tetragonal AsCu3S4, Pb_As, 1 of 4 replaced
functional: PBEsol
N(E) within ~0.4 eV of E_F: 0.360 states/eV per atom

SnSi15 (P3m1), neutral Si vacancy (site 5 of 15), 64-atom cell
functional: r2SCAN+SOC
N(E) within ~0.4 eV of E_F: 0.087 states/eV per atom

HfMoN3Zr (P-6m2, #187), neutral V_N (next to 3 Hf and 3 Zr), 48 atoms/cell
functional: HSE06
N(E) within ~0.4 eV of E_F: 0.403 states/eV per atom

LaCuO3 (R-3c), Ta substituting for Cu, 1 in 8
functional: r2SCAN
N(E) within ~0.4 eV of E_F: 0.254 states/eV per atom

CrN7Ti4Zr2 (I4/mmm, #139)
functional: PBEsol
remark: not the ground state; doubtful
N(E) within ~0.4 eV of E_F: 0.408 states/eV per atom

AsAuC2Mn4 (P-6m2, #187)
functional: HISS
N(E) within ~0.4 eV of E_F: 0.348 states/eV per atom
DOS spin polarization near E_F: -12.00 %
largest atomic spin magnetic moment: 3.386 μB

Cu8Rh (I4/mmm, #139)
functional: HSEsol
N(E) within ~0.4 eV of E_F: 0.282 states/eV per atom

CoHfNiSi3 (R3m, #160), neutral V_Si (next to 3 Co and 1 Ni), 24 atoms/cell
functional: BLYP
N(E) within ~0.4 eV of E_F: 0.523 states/eV per atom

CHf4N6Ti3 (R3m, #160), Mo_Hf (site 4 of 4), 25% Mo doping
functional: TPSS
N(E) within ~0.4 eV of E_F: 0.413 states/eV per atom

Co7Ge6Hf4 (Im-3m, #229)
functional: LDA
N(E) within ~0.4 eV of E_F: 0.517 states/eV per atom

Ba2O18Ru7 (P-1, #2)
functional: PBEsol
N(E) within ~0.4 eV of E_F: 0.627 states/eV per atom

LiO8 (P-1, #2)
functional: SOGGA
N(E) within ~0.4 eV of E_F: 0.303 states/eV per atom

C3TiZr2 (I4/mmm, #139), neutral H_i, 30 atoms/cell
functional: r2SCAN+SOC
N(E) within ~0.4 eV of E_F: 0.154 states/eV per atom

Mn2Ir2Co2GaSi (P-4m2), In substituting for Ga, 1 in 4
functional: r2SCAN
N(E) within ~0.4 eV of E_F: 0.391 states/eV per atom
DOS spin polarization near E_F: 51.02 %
total spin magnetic moment of the cell: 36.65 μB
largest atomic spin magnetic moment: 3.582 μB

Pt7Rh4Ru (P-3m1, #164), Pd_Rh (site 1 of 2), 6.25% Pd doping
functional: r2SCAN
N(E) within ~0.4 eV of E_F: 1.473 states/eV per atom

CdGeLi2 (Fm-3m, #225), neutral V_Ge, 32 atoms/cell
functional: r2SCAN
remark: doubtful
N(E) within ~0.4 eV of E_F: 0.276 states/eV per atom

Sc3Co2Ni7 (C2/m), neutral Co-on-Ni antisite (6-fold site), 36-atom cell
functional: r2SCAN
N(E) within ~0.4 eV of E_F: 0.829 states/eV per atom
DOS spin polarization near E_F: -43.54 %
total spin magnetic moment of the cell: 14.3 μB
largest atomic spin magnetic moment: 1.747 μB

In6LaY2 (P6/mmm, #191), neutral Y_In, 27 atoms/cell
functional: mBEEF
N(E) within ~0.4 eV of E_F: 0.450 states/eV per atom

Nb3Ru7Ir2 (P-4m2), neutral Nb vacancy (next to 4 Ir and 8 Ru), 48-atom cell
functional: HSE06
remark: doubtful: the average over energy may be far from the value at the Fermi level itself, and can even change the other way
N(E) within ~0.4 eV of E_F: 0.812 states/eV per atom

LaPdGa (P-6m2)
functional: rMS-RPBEl
N(E) within ~0.4 eV of E_F: 0.761 states/eV per atom

Ni3Zn3Ga (R-3m)
functional: LDA (VWN)
N(E) within ~0.4 eV of E_F: 0.422 states/eV per atom

Au8In3La3 (C2/m, #12)
functional: WC
N(E) within ~0.4 eV of E_F: 0.527 states/eV per atom

B1 scandium monosulfide, Mn_Sc, 1 of 16 replaced
functional: r2SCAN+rVV10
N(E) within ~0.4 eV of E_F: 0.502 states/eV per atom
DOS spin polarization near E_F: -4.89 %
total spin magnetic moment of the cell: 4.493 μB
largest atomic spin magnetic moment: 4.288 μB

Ag5AsZn (P4/mmm, #123)
functional: r2SCAN+SOC
N(E) within ~0.4 eV of E_F: 0.307 states/eV per atom